Within PET-OMat-S (machine-learned potential), MoVAl (I4mm) is found to have a formation energy from the elements of -0.2 eV/atom.
WTiO5 (Pmm2) was studied in WC, where its formation energy from the elements equals -2.5 eV/atom.